At the hybrid DFT (HSE06) level, an Y$_\text{Hf}$-Sc$_\text{Hf}$ pair in hafnium oxide (space group No. 29) (remark: the host may rearrange around Sc_Hf–Y_Hf(+1); a lower state of Sc_Hf–Y_Hf(+1) may be missing; the host may rearrange around Sc_Hf(+1); the host may rearrange around Y_Hf(+1)) shows a binding energy for Fermi level at the host's own trapped hole's level (energy cost of separating the pair) of 0.55 eV.

At the hybrid DFT (HSE06) level, F on O's site next to S on O's site in β-Ga2O3 (space group C2/m) (remark: the host may rearrange around F_O–S_O(+5); F_O–S_O(+5) may not be converged; S_O(+4) may not be converged; the host may rearrange around S_O(+4)) shows a binding energy for Fermi level at the host's own trapped hole's level (energy cost of separating the pair) of -0.98 eV.

At the DFT (r2SCAN) level, a C$_\text{O}$-C$_\text{O}$ pair in corundum (alumina) (remark: a level of C_O–C_O may be missing) shows a binding energy for (C$_\text{O}$-C$_\text{O}$)$^{2+}$ from C$_\text{O}^{0}$ + C$_\text{O}^{2+}$ (energy cost of separating the pair) of 5.81 eV, a binding energy for (C$_\text{O}$-C$_\text{O}$)$^{+}$ from C$_\text{O}^{0}$ + C$_\text{O}^{+}$ (energy cost of separating the pair) of 4.89 eV, a binding energy for (C$_\text{O}$-C$_\text{O}$)$^{0}$ from C$_\text{O}^{0}$ + C$_\text{O}^{0}$ (energy cost of separating the pair) of 3.48 eV, a binding energy for (C$_\text{O}$-C$_\text{O}$)$^{-}$ from C$_\text{O}^{-}$ + C$_\text{O}^{0}$ (energy cost of separating the pair) of 2.45 eV and a binding energy for (C$_\text{O}$-C$_\text{O}$)$^{2-}$ from C$_\text{O}^{-}$ + C$_\text{O}^{-}$ (energy cost of separating the pair) of 0.91 eV.

At the PBE0 level, a Li$_\text{i}$-S$_\text{O}$ pair in quartz (silica) (space group No. 154) (remark: S_O–Li_i(+1) is lower with its parts further apart) shows a binding energy for (S$_\text{O}$-Li$_\text{i}$)$^{+}$ from S$_\text{O}^{0}$ + Li$_\text{i}^{+}$ (energy cost of separating the pair) of -0.51 eV.